## reaction CO* → C* + O* on Ru/Si-terminated CsCl-type RuSi(110) precovered with 6.2 CO per nm², 0.97 nm² surface supercell
harmonic transition-state theory on r2SCAN+rVV10//rev-vdW-DF2 results
remark: the same calculation in rev-vdW-DF2 missed its lab check on clean surfaces' barriers; the surface itself rearranges
decadic logarithm of the forward rate coefficient in s⁻¹ at 200 °C: -11.8
decadic logarithm of the forward rate coefficient in s⁻¹ at 300 °C: -7.6
decadic logarithm of the forward rate coefficient in s⁻¹ at 400 °C: -4.6
log10 k$_{b}$ (s⁻¹ per site, unit coverages) at 300 °C: -5.9
log₁₀ of the reaction probability per gas-surface collision at 300 °C, without blocking by the layer: -10.5

## loss of one N atom from adsorbed CH$_{2}$CH(CH$_{2}$)N to the surface, forming CH$_{2}$CHCH$_{2}$* and N*, on Al-terminated NiAl(100)
harmonic transition-state theory on optB88-vdW//rev-vdW-DF2 results
remark: the same calculation in rev-vdW-DF2 missed its lab check on barriers
decadic logarithm of the forward rate coefficient in s⁻¹ at 200 °C: 2.2
decadic logarithm of the forward rate coefficient in s⁻¹ at 300 °C: 4.2
decadic logarithm of the forward rate coefficient in s⁻¹ at 400 °C: 5.6
log10 k$_{b}$ (s⁻¹ per site, unit coverages) at 300 °C: 0.1

## reaction Ti(CH3)Cl3* + Si* → Ti(CH3)Cl2* + SiCl* on Si/Ti-terminated C54-TiSi2(131) (axes a < b < c)
harmonic transition-state theory on r2SCAN+rVV10//rev-vdW-DF2 results
remark: the same calculation in rev-vdW-DF2 missed its lab check on barriers; the barrier may be too low, as DFT didn't follow the whole path
base-10 logarithm of the per-site forward rate constant in s⁻¹ at 200 °C and unit coverages: 3.0
base-10 logarithm of the per-site forward rate constant in s⁻¹ at 300 °C and unit coverages: 4.9
base-10 logarithm of the per-site forward rate constant in s⁻¹ at 400 °C and unit coverages: 6.2
log10 k$_{b}$ (s⁻¹ per site, unit coverages) at 300 °C: 3.1

## the reaction SiH4* → SiH3* + H* on Si-terminated NiSi2(111) precovered with 9.5 Cl per nm², 1.15 nm² cell
harmonic transition-state theory on rev-vdW-DF2 results
remark: this method missed its lab check on clean surfaces' barriers; the surface itself rearranges; the layer rearranges into a higher form than its reference, and a lower one may exist
decadic logarithm of the forward rate coefficient in s⁻¹ at 200 °C: -5.5
decadic logarithm of the forward rate coefficient in s⁻¹ at 300 °C: -2.8
decadic logarithm of the forward rate coefficient in s⁻¹ at 400 °C: -0.9
log10 k$_{b}$ (s⁻¹ per site, unit coverages) at 300 °C: 4.9
log₁₀ of the reaction probability per gas-surface collision at 300 °C, without blocking by the layer: -14.5